A Cl(N) center in rock-salt ZrN in Fm-3m, No. 225 was studied in DFT-r2SCAN (remark: not checked against measurements), where its isotropic elastic dipole (positive for lattice expansion) equals 19.4 eV.

An O atom (bonded to 3 In and 1 Zn; 3.48 Å from the defect) at an O vacancy (charge +2; the missing O was bonded to 2 In and 1 Ga; nearest metals In at 2.2 Å, Ga at 2.9 Å, Zn at 3.2 Å, In at 3.4 Å and Ga at 3.8 Å) in amorphous In-Ga-Zn-O (In:Ga:Zn = 2:1:1) was studied in DFT-r2SCAN (remark: such values missed their lab check; a learned potential made the glass), where its electric quadrupole coupling constant C_Q of the O-17 nucleus equals 2.10 MHz and its η (EFG) equals 0.84.

Within r2SCAN with HSE06 band edges, an Al(i) center in Si (remark: a charge may not be stable; a lower state may be missing) is found to have an ε(2+/+) − Ev of 0.24 eV and an Ec − ε(2+/+) of 0.90 eV. As measured, Si (Fd-3m) has a defect level above the valence band of 0.17 eV (for Al, interstitial Al, double donor, second donor level (+/++)) and a defect level above the valence band of 0.17 eV (for Al, interstitial Al, tetrahedral site, double donor (+/++), approximate, DLTS and EPR).

The reaction B-N + H2 → B-H + H-N of one molecule with one B-N bond in Si28B24N54C8H10 model of amorphous SiBCN with 8 at.% hydrogen (at one 1.46 Å bond picked for a low transition state, with the attacked B bonded to 1 N and 2 C, and the leaving N to 1 B and 2 Si at angles of 98° and 130° to the bond, at the transition state) was studied in r2SCAN+rVV10 (remark: the glass is a bond-switching model; the attacked bond doesn't fully break), where its Bader charge on the attacked B atom equals 1.85 e, its Bader charge q(N) of the leaving atom equals -2.15 e, its q_Bader(attacking H of the molecule) equals -0.46 e and its AIM charge on the hydrogen atom being transferred equals 0.34 e.

A surface Cu atom (bonded to 9 Cu, and to C of the adsorbate; 0.1 Å above the adsorbate-free surface's top heavy atom; one of 3 alike) beside reacted tricarbonyl(1,3-cyclohexadiene)ruthenium (split into C8H8O2Ru (on Cu) and CO (on Cu)) on bare (111)-oriented copper surface (at a coverage of 1.14/nm²) was studied in r2SCAN+rVV10 (remark: other products may be lower), where its length of the shortest copper–copper bond equals 2.50 angstrom, its longest Cu–Cu bond length equals 2.56 angstrom and its r(Cu_surf–C_ads) equals 2.02 angstrom.

Within scalar-relativistic CCSD(T), a free pair of neutral magnesium and rhodium atoms (zero of energy at infinitely separated atoms, lowest electronic state obtained) (remark: not checked against measurements) is found to have an interaction energy at a separation of 0.5 Å of 1042.4 eV, an interaction energy at a separation of 0.6 Å of 588.1 eV, an interaction energy at a separation of 0.7 Å of 355.2 eV, an interaction energy at a separation of 0.8 Å of 222.8 eV, an interaction energy at a separation of 0.9 Å of 142.0 eV and an interaction energy at a separation of 1 Å of 90.06 eV.

A nearest-neighbor H(i)–H(i) pair in monoclinic ZrO2 (charge +1, spin 1/2, about C1 symmetry, nucleus: Zr with 7 O at 2.04 to 2.32 Å, 4.0 Å from the atom with the most spin) was studied in PBEsol on HSE06 geometries (remark: hardly checked against measurements for such a metal; this charge is never the stable one; the orbital term is left out, and may be large; the isotropic part lacks core polarization), where its axial hyperfine parameter b of ⁹¹Zr (defined by A∥ = a + 2b) equals 1.21 MHz.

Within r2SCAN+rVV10, a coherent epitaxial Zn film on Nb(100) (remark: this method missed its lab check on wetting) is found to have an energy cost per film atom of growing monolayer 1 from strain-free bulk metal (negative when wetting is favoured) of -0.73 eV, a layer 2 addition energy per atom, relative to the equilibrium bulk metal of -0.02 eV, a layer 3 addition energy per atom, relative to the equilibrium bulk metal of 0.03 eV, a change in surface energy on adding the first monolayer, relative to the bulk metal of -1.08 J m-2, an Eb(1 ML) = (E_slab + N E_atom − EML/slab)/N of 2.42 eV and a burial energy per atom of the first monolayer, below the substrate's top layer of 1.11 eV.

the SiHCl2 + H2 abstraction channel of the gas-phase H + SiH2Cl2 reaction was studied in PBE0-D3(BJ)//ωB97X-D3(BJ) (remark: the same calculation in ωB97M-V missed its lab check on activation energies), where its enthalpy of activation at 298 K (doublet pathway, from separated reactants) equals -0.1 kJ mol⁻¹.

Within PBE0-D3(BJ), gaseous ScEt3 is found to have a R(Sc-C), central atom-ligand of 2.175 angstrom, an intrinsic atomic orbital charge on the central Sc of 1.30 e and a q(Sc) of the central atom from Bader analysis of 1.83 e.

The reaction N(g) → N(surface) on initially bare Mo(110), after adsorbing 7.2 N per nm² (0.84 nm² cell) was studied in RPBE//r2SCAN+rVV10 (remark: r2SCAN+rVV10 missed its lab check), where its integral reaction energy at this coverage, averaged from zero coverage equals -6.37 eV.

Within HSE06 on r2SCAN+rVV10 geometries, wurtzite GaN with La on 8.33% of the cation sites ((0001) film at 0% biaxial strain, one quasi-random Ga44La4N48 cell, lowest unconstrained path found for polarization reversal in 48 formula units) is found to have a theoretical band-gap energy (at the transition state) of 2.71 eV.

The reaction SiH2(g) + CH3* → CH2(SiH3)* (insertion in a surface bond) at a surface Si atom at a step's edge on H-covered 4H-SiC(000-1) with bilayer steps, apart from the reacting sites (H* on an Si next to the site, 2.62 nm² cell) was studied in r2SCAN+rVV10 (remark: a structure isn't fully relaxed), where its ZPE contribution to the saddle-point energy relative to the separated reactants equals 0.02 eV, its zero-point correction to E_ads before reaction equals 0.08 eV and its zero-point vibrational energy (ZPVE) correction to the reaction energy of the product relative to the separated reactants equals 0.11 eV.

Within r2SCAN + T-matrix and Boltzmann transport, B on P's site in zinc-blende InP in F-43m (charge -2, no free-carrier scattering, 1e20 defects/cm³, 300 K, relaxation-time approximation) (remark: this method missed its lab check on dopants that give free carriers; the defect's scattering is probably a little low) is found to have a frequency at which the cumulative κL reaches 50% of its total of 1.3 THz and a phonon mean-free-path threshold below which 50% of heat conduction occurs of 640 nm.

Within CCSD(T)//ωB97X-D3(BJ), the gas-phase dissociative ionization e⁻ + AsMe2(NCO) → AsMe(NCO)⁺ + CH3 + 2 e⁻ (remark: not checked against measurements) is found to have a thermochemical threshold at 0 K of 10.67 eV.

SiH3(ads) → SiH2(ads) + H(ads) on the Ni(111) surface was studied in r2SCAN+rVV10//rev-vdW-DF2 (remark: the same calculation in rev-vdW-DF2 missed its lab check), where its activation energy from the adsorbed reactant equals 0.05 eV.